Computed values

C vacancy near the 4H-SiC/nitrided SiO₂ interface, polar faces, 3.8 Å from interface 1 into the 4H-SiC, Si-face (0001) 4H-SiC in contact with nitrided SiO₂; HISS (remark: one site in one model; a metastable level in HSE06; the same calculation in HSE06 missed its lab check); transition level above valence band of 4H-SiC (0/-1): 3.11 eV; transition level above valence band of 4H-SiC (-1/-2): 2.85 eV
an O vacancy near the interface of Al2O3 on 4H-SiC(0001), 0.8 Å into the amorphous Al2O3 from interface 1, the Si face, (0001), of 4H-SiC against Al2O3; HSE (remark: one site in one model; one charge is only metastable; the glass itself may hold the carrier; includes a wider rearrangement of the stack; this method missed its lab check); transition level above valence band of 4H-SiC (0/-2): 3.56 eV